Calculated properties

Within r2SCAN+rVV10, β-Si3N4(10-10) with 2.3 HCl/nm² adsorbed on the bare surface (simulation cell with a 1.32 nm² cross-section parallel to the surface) (remark: a rebuilt layer, which a real surface needn't reach) is found to have a Q_Bader (mean, before modification) of surface N that ends up bonded to 1 added H of -2.28 e, an avg. Bader partial charge, surface N carrying 1 added H, after modification of -2.03 e, a d_bb(N–Si), mean over intact back bonds, before modification, surface N bonded to 1 added H of 1.614 angstrom and an average backbond length to Si after the modification for surface N bound to 1 of the added H (intact backbonds only) of 1.692 angstrom. the GeH2(GeH3)-GeH3 + HO2⁻ reaction (aqueous Ge-Ge oxidation, cluster model of Ge) (oxidation in a single elementary step, 1 molar etchant, 3 more waters included explicitly) was studied in ωB97M-V/C-PCM//B3LYP-D4 (remark: this method missed its lab check; probably too high, as this functional overestimates saddles with a long O-O bond; ωB97M-V's barriers for Ge and SiGe are far above those from measured etch rates), where its Gibbs free energy of activation ΔG‡ at 25 °C for the greatest climb from the reactants or any previously reached minimum equals 113.5 kJ/mol and its log10 of the Eyring rate constant per bond (s⁻¹) at 25 °C and 1 M etchant equals -7.1. a-InGaZnO4:O_i (peroxide-type site, coordination in charge state 0: O_a (Ga 1.88 Å, Zn 1.98 Å), O_b (Zn 2.02 Å, In 2.45 Å)) was studied in DD-PBE0 (remark: a learned potential made the glass; not checked against measurements, and a related check on crystals missed; a single hole may be bound too weakly; one site in one model; includes a lasting rearrangement of the glass), where its (0/-) acceptor level below the conduction band equals 1.28 eV, its (-/2-) double acceptor level below the conduction band equals 1.89 eV, its (0/-) acceptor level above the valence band equals 2.23 eV and its (-/2-) double acceptor level above the valence band equals 1.62 eV. the (001) surface of tetragonal (P42/nmc) ZrO2 (indexed on the primitive cell, with water at a chemical potential of -1.5 eV from a free molecule's energy at 0 K, lowest termination found) was studied in r2SCAN+rVV10 (remark: not checked against measurements), where its surface energy equals 1.65 J/m² and its water coverage equals 0 H2O per nm². Within r2SCAN on HSE06 geometries, Nb on Si's site in alpha-quartz SiO2 (P3221) (charge -1, spin 1, about C2 symmetry, nucleus: O with 2 Si at 1.61 to 1.63 Å, 3.4 Å from the atom with the most spin, mean of 2 alike) is found to have a C_Q(¹⁷O) of -5.23 MHz and a spin density integrated over the atom's Voronoi cell of 0.009 electrons. An ordered monolayer of the carboxylic acid C13H10O2 (R-COOH → RCOO* + ½ H2, R = biphenyl-4-yl) on bare (100) surface of TiN (grafting density 3.74 molecules/nm², 1 per simulation cell) was studied in optB88-vdW on rev-vdW-DF2 geometries (remark: not checked against measurements; noisy by about 0.05 eV), where its WF of the uncoated surface equals 3.20 eV. Within r2SCAN+rVV10, one Ni adatom on free-standing graphene with an alternating N,O rim-substituted divacancy (4 substituted sites) (at the site where it adsorbs) (remark: the spin state depends on the k-mesh) is found to have a μ_Ni (Hirshfeld) of 0.97 μB and a total spin magnetic moment of 1 μB. BuSH adsorbed on Ru(0001), with a full layer of H in fcc hollows (adsorbed without dissociation, 0.99/nm²) was studied in r2SCAN+rVV10, where its shortest nonbonded S···Ru distance between adsorbate S and surface Ru equals 3.35 angstrom.